First-principles data

According to r2SCAN, ZrNbAlC in P63mc (remark: metallic, and in good metals electrons carry most of the heat) has an electronic thermal conductivity by Wiedemann Franz at 300 K of 34 W/(m K), a bulk over shear modulus of 1.43, a longitudinal sound speed of 7.23 km/s, a transverse sound speed of 4.35 km/s, a mean sound speed of 4.81 km/s, a Debye temperature of 570 K and a minimum lattice thermal conductivity of 1.4 W/(m K).

According to r2SCAN, zirconium manganese phosphide (ZrMnP) in Pnma has a mean Bader charge (Zr) of 1.48 e, a mean Bader charge (Mn) of 0.21 e and a mean Bader charge (P) of -1.69 e.

At the r2SCAN level, NOZr$_{3}$ in R$\bar{3}$ shows a states at the Fermi level per eV per atom of its element (Zr 4d) of 0.66, a states at the Fermi level per eV per atom of its element (O 2p) of 0.11 and a states at the Fermi level per eV per atom of its element (N 2p) of 0.14.

At the r²SCAN+rVV10 level, rubidium cadmium plutonium sulfide (Rb$_{2}$CdPuS$_{4}$) in P2/m shows a magnetisation of 0.22 T.

According to r²SCAN+rVV10, Tl2CdBr3F in Immm has a mean Bader basin volume (Tl) of 31.9 Å³, a mean Bader basin volume (Cd) of 15.3 Å³, a mean Bader basin volume (Br) of 35.3 Å³ and a mean Bader basin volume (F) of 16.0 Å³.

According to r2SCAN, the Ca-Mg-Zn-Al compound Ca$_{2}$Mg$_{5}$Zn$_{2}$Al in P4/mbm has a quadrupole coupling size (Zn) of 10.1 MHz, a highest NQR line (Zn) of 2.86 MHz, a field gradient Vzz (Al) of -1.01 ×10²¹ V/m², a field gradient's asymmetry (Al) of 0.00, a quadrupole coupling size (Al) of 3.59 MHz and a highest NQR line (Al) of 1.08 MHz.

According to r²SCAN+U, calcite-type BFeO$_{3}$ in R$\bar{3}$c has a hole mass (in the ab plane) of 1.1 m_e and a hole mass (along c) of 2.2 m_e.

At the r²SCAN+rVV10 level, magnesium hafnium telluride (MgHf$_{4}$Te$_{8}$) in R$\bar{3}$m shows a field gradient Vzz (Mg) of 0.23 ×10²¹ V/m², a field gradient's asymmetry (Mg) of 0.00, a quadrupole coupling size (Mg) of 1.13 MHz and a highest NQR line (Mg) of 0.338 MHz.

At the r²SCAN+rVV10 shifted to the HSE06 gap level, ISY in Pmmn shows a refractive index at 589 nm (along a) of 2.33, a refractive index at 589 nm (along b) of 2.25 and a refractive index at 589 nm (along c) of 2.22.

According to r2SCAN, Sc4Ni2RhGa in R-3m has an electrons per atom (filled shells, Ga 4s) of 1.3, a band centre from the Fermi level (filled shells, Ga 4s) of -6.75 eV, an electrons per atom (filled shells, Ga 4p) of 2.8 and a band centre from the Fermi level (filled shells, Ga 4p) of -2.39 eV.

According to r2SCAN, strontium niobium sulfide (SrNb$_{3}$S$_{6}$) in P6$_{3}$/mcm has a plasma frequency of 2.00 eV, a rms Fermi velocity of 2.93 ×10⁵ m/s, a resistivity times mean free path of 37.6 ×10⁻¹⁶ Ω m², a lowest plasma frequency of 0.65 eV, a highest plasma frequency of 2.40 eV and a resistivity times mean free path along best axis of 26.5 ×10⁻¹⁶ Ω m².

At the r²SCAN+U level, sodium barium uranium oxide (NaBaUO$_{4}$) in I4mm shows a net moment of 0.00 μB per atom.

At the r2SCAN level, the Ag-Au-Ga compound Ag$_{2}$AuGa in Pnma shows an interband ε2 (0.5 eV) of 109, an interband ε2 (0.75 eV) of 80, an interband ε2 (1 eV) of 48, an interband ε2 (1.25 eV) of 24, an interband ε2 (1.5 eV) of 15 and an interband ε2 (2 eV) of 13.

At the r²SCAN+U level, NaNdFeWO6 in P21 shows an elastic constant (C46) of 2.1 GPa.

At the r2SCAN level, scandium molybdenum carbide (Sc$_{3}$MoC$_{3}$) in Cmcm shows an absorption of a small sphere in water (400 to 700 nm) of 16 μm²/μm³ and an absorption of a small sphere in water (700 to 1350 nm) of 5.3 μm²/μm³.

According to r²SCAN+rVV10, ordered PtTe$_{0.5}$Se$_{0.5}$ in R3m has a states at the Fermi level per eV per atom of its element (Pt 5d) of 0.28, a states at the Fermi level per eV per atom of its element (Te 5s) of 0.017, a states at the Fermi level per eV per atom of its element (Te 5p) of 0.58 and a states at the Fermi level per eV per atom of its element (Se 4p) of 0.59.